Calculated properties

formula  symmetry  system  theory  remark  harmonic average of the effective mass of holes over crystal directions [m_0]
2H-MoTe2  P63/mmc  sheet, 2 layers  LDA (VWN)  doubtful  7.407